r²SCAN gives ScTiN2 in I41/amd a crystallographic density Dx of 4.86 g/cm³, an energy relative to competing phases of 26 meV per atom, an E_coh per atom of 6.61 eV/atom and a Fermi-level density of states of 0.33 per eV per atom.